Computed values

Task: estimate the r²SCAN result for V migration by the interstitial mechanism in Nb4N3 in I4/mmm.
Answer: Bader charge on V in the most stable configuration 0.51 e, magnetic moment of V in the lowest-energy state 0 Bohr magnetons, ΔV_rel (ground state) 13.9 Å^3, minimum V-N distance in the ground state 2.17 Å and minimum V-Nb distance in the ground state 2.25 Å

Q: What does r²SCAN give for Ni-site V in amorphous Ni50Zr50 (avg. over sites) (remark: a learned potential made the glass)?
A: The Bader partial charge of vanadium is -0.57 e, the V Bader volume is 18.2 Å^3, the local magnetic moment of V is 1.70 Bohr magnetons and the distance between V and the closest atom is 2.45 Å.

Task: estimate the r²SCAN on r²SCAN+rVV10 geometries result for a V atom (in ClH2NOV; bonded to O, N and Cl, and to O of the surface) of the adsorbed product of the step O-VOCl2* + NH3 → O-VOCl(NH2)* + HCl (earlier: VOCl3 binds at O-H and loses Cl as HCl) on (101)-oriented α-cristobalite SiO2 with a single-silanol surface concentration of 4.9 × 10¹⁴ cm⁻² (at a coverage of 0.61/nm²) (remark: the product may have lower forms).
Answer: net Bader charge of the vanadium atom in the ground state 2.10 e

Task: estimate the r²SCAN result for interstitial vanadium diffusion in cubic cobalt disilicide in Fm-3m.
Answer: q_Bader(V) at the transition state 0.78 e, transition-state vanadium magnetic moment 0.86 Bohr magnetons, relaxation volume ΔV_rel at the transition state 12.7 Å^3, shortest V–Si separation in the transition-state geometry 2.29 Å and shortest V–Co separation in the transition-state geometry 2.82 Å

Q: What does r²SCAN give for vacancy-mediated vanadium diffusion in trigonal Al3 Ni2 in P-3m1 (substituting for Al, as a complex with a vacant Al site)?
A: The q_Bader(V) at the transition state is 1.03 e, the transition-state vanadium magnetic moment is 1.26 Bohr magnetons, the relaxation volume ΔV_rel at the transition state is -2.3 Å^3, the shortest V–Ni separation in the transition-state geometry is 2.38 Å and the shortest V–Al separation in the transition-state geometry is 2.76 Å.